Simulation summary

LAK predicts that Sc2CuRh3Si4 [C222] (remark: doubtful: it includes the strain energy of another functional's geometry) has an E_mix (ref. ScRh2Si2 and ScCu2Si2, both I4/mmm) of 20.23 meV/atom.
LAK gives Sc2Cu3RhSi4 [C222] (remark: doubtful: it includes the strain energy of another functional's geometry) an E_mix (ref. ScRh2Si2 and ScCu2Si2, both I4/mmm) of 24.48 meV/atom.